crystal & case & theory & remark & ΔBE(Si 2p) vs. defect-free bulk [eV] & initial-state contribution to the Si 2p core-level shift relative to the perfect crystal [eV] & final-state contribution to the Si 2p core-level shift relative to the perfect crystal [eV] \\
\hline
elemental silicon-I & complex formed by gallium on a lattice site and bismuth on a lattice site, charge 0, atom: Si with 3 Si at 2.34 Å and 1 Ga at 2.36 Å, 2.4 Å from the defect & r2SCAN ΔSCF & such values missed their lab check; one k-point can split like atoms by about 0.3 eV; the frozen core may make Si's shifts 10 to 20% too large & -0.37 & -0.34 & -0.03 \\